With PBEsol, we obtain for a stack of monoclinic ZrO2(010) between TiN(001) electrodes with 5.5 more O per nm² (interface 1) (remark: one small model of the interface; the same calculation in HSE06 failed its lab check) an electron injection barrier from the gate Fermi level into the oxide conduction band of 1.18 eV. With PBEsol, we obtain for a metal–insulator–metal stack of a-HfO2 between TiN(111) electrodes, with 5.2 more O atoms per nm² (interface 1) (remark: one small model of the interface; the same calculation in HSE06 failed its lab check) an electron injection barrier from the gate Fermi level into the oxide conduction band of 0.34 eV. Calculations on a metal–insulator–metal stack of a-Al2O3 between TiN(001) electrodes, with 5.2 more O atoms per nm² (interface 2) with LAK (remark: one small model of the interface; the same calculation in HSE06 failed its lab check) yield an electron injection barrier from the gate Fermi level into the oxide conduction band of 2.01 eV. With HSE06, we obtain for an amorphous HfO2 layer between W(110) electrodes (interface 1) (remark: one small model of the interface; this method failed its lab check) an electron injection barrier from the gate Fermi level into the oxide conduction band of 1.60 eV. Calculations on a stack of amorphous SiO2 between Mo(110) electrodes with 1.8 more O per nm² (interface 2) with HSE06 (remark: one small model of the interface; this method failed its lab check) yield an electron injection barrier from the gate Fermi level into the oxide conduction band of 2.90 eV.